Simulation summary

PBEsol run on A15 niobium-germanium, +3% axial strain along [001] at fixed cross-section finished: near-Fermi-level density of states (DOS, window half-width ≈ 0.2 eV) = 1.230 states/eV per atom, tension-positive uniaxial stress = 7.271 GPa